Computed values

| compound | space group | method | states at the Fermi level per eV per atom of its element (Pd 4d) | states at the Fermi level per eV per atom of its element (F 2p) |
|---|---|---|---|---|
| Pd3Li4KF12 | Im-3, #204 | r2SCAN | 2.96 | 0.19 |